Simulation summary

Compound & Symmetry & experimental value & Functional & Remark & Result \\
\hline
NiIrP6 & C2/m & - & r²SCAN & - & largest atom-resolved magnetic moment 0.15 μB; μ_0M_s 0.03 T; absolute value of the spin polarization at E$_{F}$ 17 % \\
triiron silicide (Fe$_{3}$Si) & I4/mmm & Fe3Si (Cu2MnAl type, Fm-3m): ordered moment = 2.15 μB (for Fe, Fe II site); Fe3Si (Fm-3m): saturation magnetisation = 1.24 T & r²SCAN & - & largest atom-resolved magnetic moment 2.61 μB; μ_0M_s 1.86 T; absolute value of the spin polarization at E$_{F}$ 25 %; energy gain of the FM state over the most stable alternative spin configuration 122 meV per magnetic atom \\
Mn$_{3}$Co$_{4}$Al & I4/mmm & - & r²SCAN & - & largest atom-resolved magnetic moment 3.01 μB; μ_0M_s 1.54 T; absolute value of the spin polarization at E$_{F}$ 89 %; energy gain of the FM state over the most stable alternative spin configuration 95 meV per magnetic atom \\
Ti$_{6}$TlB$_{11}$ & Cmmm & - & r²SCAN & the magnetic order is undecided & largest atom-resolved magnetic moment 0.20 μB; μ_0M_s 0.01 T; absolute value of the spin polarization at E$_{F}$ 10 %; energy gain of the FM state over the most stable alternative spin configuration 0.0 meV per magnetic atom \\
SrRuO$_{4}$ & I4$_{1}$/a & - & r²SCAN & - & largest atom-resolved magnetic moment 0.80 μB; μ_0M_s 0.00 T; energy gain of the FM state over the most stable alternative spin configuration -9 meV per magnetic atom \\
LiCu$_{7}$Mo$_{3}$O$_{16}$(ClO$_{4}$) & P1 & - & HSE06 & the magnetic order is undecided & largest atom-resolved magnetic moment 0.75 μB; μ_0M_s 0.03 T \\
MnSbF$_{9}$ & P$\bar{3}$ & - & r2SCAN+rVV10 & - & largest atom-resolved magnetic moment 2.26 μB; μ_0M_s 0.00 T; energy gain of the FM state over the most stable alternative spin configuration -1 meV per magnetic atom \\
FeAs2O4 & P42/mbc & - & r2SCAN+U+rVV10 & - & largest atom-resolved magnetic moment 3.43 μB; μ_0M_s 0.00 T; energy gain of the FM state over the most stable alternative spin configuration -37 meV per magnetic atom \\